Simulation summary

At the DFT (r2SCAN) level, rhombohedral rubidium lithium scandium fluoride RbLi2ScF6 in R3m shows a formation energy from the elements of -3.53 eV atom⁻¹.
At the DFT (r2SCAN) level, orthorhombic neptunium platinum silicide Np2Pt3Si4 in Amm2 shows a formation energy from the elements of -0.96 eV atom⁻¹.
According to DFT (r2SCAN), monoclinic lanthanum titanium niobium oxide LaTiNbO6 in Cm has a formation energy from the elements of -3.37 eV atom⁻¹.
At the DFT (r2SCAN) level, orthorhombic europium iridium carbide EuIrC2 in Amm2 shows a formation energy from the elements of -0.23 eV atom⁻¹.